{"formula": "tetragonal Al2Ca3O6", "sg": "#139", "xc": "LDA", "computed band gap [eV]": 2.50}
{"formula": "CuNi2Co2", "case": "(10-10)-oriented slab, about 8 Å thick (on the ordered crystal's own axes), with Ir for the outermost Ni", "xc": "HSE12s", "computed band gap [eV]": 0.00}
{"formula": "CdZn3Se2Te2", "sg": "P3m1", "case": "(11-20) surface, 8.4 Å film", "xc": "PBEsol", "surface energy per unit area [J m-2]": 0.20}
{"formula": "Sc3Ru2Ga", "sg": "P4/mmm", "xc": "PET-MAD-S 1.6 (machine-learned potential)", "remark": "without LO-TO splitting", "ω_max(Γ) [cm-1]": 311}
{"formula": "monoclinic AuIrTi", "sg": "#12", "case": "Ag_Ir defect, 1 in 12", "xc": "SOGGA", "remark": "doubtful: it includes the strain energy of another functional's geometry", "substitutional energy [eV]": 1.00}
{"formula": "Ga5AlAsSb5", "sg": "Pm", "case": "B substituting for Ga (site 5 of 5), 1 in 20", "xc": "PET-OMat-S+D3(BJ) (machine-learned potential)", "substitutional energy [eV]": 1.95}
{"formula": "triclinic Pb7S5Se2", "sg": "#2", "case": "neutral Vac_Pb defect (site 2 of 4), 28-atom cell, from the pure elements", "xc": "PBEsol", "remark": "doubtful", "defect formation energy [eV]": 2.09}
{"formula": "SC16 GaAs", "case": "Bi_Ga defect, 1 in 16", "xc": "HISS+SOC", "computed largest energy gap near the Fermi level [eV]": 0.619, "computed HOMO-LUMO gap [eV]": 0.619, "experimental value": "undoped GaAs (phase not stated): band gap = 1.4 eV (direct, absorption edge)"}
{"formula": "trigonal HfCrCN", "sg": "#156", "case": "neutral Vac_Hf defect (next to 6 N), 48-atom cell", "xc": "r²SCAN", "avg. 1NN radial relaxation around the defect (+ outward, − inward) [angstrom]": 0.146, "maximum host-atom displacement [angstrom]": 0.152}
{"formula": "GeO", "sg": "Pca21", "case": "Br substituting for O, 1 in 16", "xc": "rVV10", "remark": "doubtful", "computed largest energy gap near the Fermi level [eV]": 0.635}
{"formula": "tetragonal MoP", "sg": "#109", "case": "(110) facet, 4.5 Å film", "xc": "PBEsol", "mean density of states in a window of roughly ±0.2 eV centred on EF [states/eV per atom]": 0.940}
{"formula": "rhombohedral ZnCd3S4", "sg": "#160", "case": "neutral Vac_Cd defect (site 1 of 3), 32-atom cell", "xc": "TASK", "remark": "doubtful: the moment doesn't fit the electron count, so bands are partly filled on this k-mesh", "cell spin magnetic moment [Bohr magnetons]": 1.568, "highest spin magnetic moment among all atomic sites [Bohr magnetons]": 0.268}
{"formula": "tetragonal Al4AgTi5", "sg": "#123", "case": "neutral Vac_Ag defect, 40-atom cell", "xc": "MS-B86bl", "mean density of states in a window of roughly ±0.4 eV centred on EF [states/eV per atom]": 0.877}
{"formula": "tetragonal Al4Ni3Rh", "sg": "#123", "case": "(110) facet, 10.2 Å film", "xc": "r²SCAN+rVV10", "WF [eV]": 4.91}
{"formula": "Ti2Ta2NbRu5", "sg": "P4/mmm", "case": "Ag substituting for Ru (13-fold site), 1 in 20", "xc": "r²SCAN", "remark": "doubtful: the result may have an error that comes from the set-up or the analysis", "mean dopant-site bond length (CN = 13) [angstrom]": 2.963}
{"formula": "rhombohedral ZnCuNiSr", "sg": "#160", "case": "Co_Ni defect, 1 in 8", "xc": "r²SCAN+rVV10", "mean density of states in a window of roughly ±0.4 eV centred on EF [states/eV per atom]": 0.522}
{"formula": "tetragonal Zn3Au4MgBa2", "sg": "#115", "xc": "WC", "mean density of states in a window of roughly ±0.4 eV centred on EF [states/eV per atom]": 0.496}
{"formula": "VRh", "sg": "P4/mmm", "case": "(110) surface, 15.3 Å film", "xc": "HSE06", "WF [eV]": 4.56}
{"formula": "hexagonal Ga2VZr6", "sg": "#189", "xc": "PBEsol", "stiffness matrix element C33 [GPa]": 118.9, "stiffness matrix element C44 [GPa]": 50.59, "Poisson's ratio νH in the Hill approximation": 0.343, "polycrystalline longitudinal elastic wave velocity vl [km s⁻¹]": 4.859, "vt (polycrystal) [km s⁻¹]": 2.377, "elastic Debye temperature θD [K]": 294.0}
{"formula": "Sn2Ni4Sr", "case": "(101)-oriented slab, about 8 Å thick, with Cu for the outermost Ni", "xc": "PBEsol", "mean density of states in a window of roughly ±0.2 eV centred on EF [states/eV per atom]": 0.646}
{"formula": "trigonal RuNb2", "sg": "#164", "case": "(10-10) facet, 11.7 Å film", "xc": "HSE06", "remark": "doubtful: it includes the strain energy of another functional's geometry", "surface energy per unit area [J m-2]": 2.90}
{"formula": "monoclinic ZrHfSSe3", "sg": "#10", "case": "neutral Vac_Se defect (site 3 of 3), 24-atom cell", "xc": "HSE06+D3(BJ)", "remark": "doubtful: the moment doesn't fit the electron count, so bands are partly filled on this k-mesh", "computed HOMO-LUMO gap [eV]": 0.000, "cell spin magnetic moment [Bohr magnetons]": 1.5, "highest spin magnetic moment among all atomic sites [Bohr magnetons]": 0.245}
{"formula": "tetragonal CrBaS2", "sg": "#129", "case": "(100) facet, 11.4 Å film", "xc": "PBEsol+DMFT", "largest long-lived d-shell local moment in the paramagnetic state [Bohr magnetons]": 4.258, "largest instantaneous d-shell moment m_inst [Bohr magnetons]": 4.347}
{"formula": "wolframite NbInO4", "case": "(001) facet, 10.3 Å film", "xc": "r²SCAN", "computed minimum vertical band gap [eV]": 3.190}
{"formula": "VSiO3", "sg": "C2/c", "case": "(001) surface, 7.4 Å film", "xc": "HSE06", "remark": "not the ground state", "magnetic moment per atom [μB per atom]": 0.47}
{"formula": "cubic Al12Cr", "sg": "#204", "case": "(001) facet, 11.2 Å film", "xc": "rVV10", "computed band gap [eV]": 0.00}
{"formula": "Au8ZnAl2", "sg": "P-1", "case": "(001) surface, 13.2 Å film", "xc": "SOGGA", "WF [eV]": 4.93}
{"formula": "tetragonal HfYGe", "sg": "#129", "case": "Zr_Hf defect, 1 in 8", "xc": "HSE06", "mean density of states in a window of roughly ±0.4 eV centred on EF [states/eV per atom]": 0.560}
{"formula": "Hf2TaNbO8", "sg": "Cmm2", "case": "(010) surface, 10.2 Å film", "xc": "r²SCAN", "remark": "doubtful: a label or description may not fit the structure that was computed", "mean density of states in a window of roughly ±0.2 eV centred on EF [states/eV per atom]": 0.433}
{"formula": "tetragonal Cu2LaMg6", "sg": "#123", "case": "Cd_Mg defect (site 2 of 3), 1 in 24", "xc": "PBEsol", "mean density of states in a window of roughly ±0.4 eV centred on EF [states/eV per atom]": 0.541}
{"formula": "orthorhombic InY3S", "sg": "#63", "xc": "PET-OMat-S (machine-learned potential)", "remark": "without LO-TO splitting", "ω_max(Γ) [cm-1]": 325}
{"formula": "rhombohedral CsIBr2", "sg": "#166", "case": "(10-10) facet, 11.1 Å film", "xc": "LDA", "computed minimum vertical band gap [eV]": 1.810}